Computed values

Formula  System  Theory  CQ(¹¹⁵In) [MHz]  net spin within the atom's Voronoi cell [electrons]
bixbyite In2O3  point defect Rh_In, charge +2, spin 1, on the In site with 6 O at a mean 2.18 Å, about Ci symmetry, nucleus: In with 6 O at 2.12 to 2.28 Å, 3.35 Å from the atom with the most spin, mean of 2 alike  PBEsol on HSE06 geometries  148  -0.001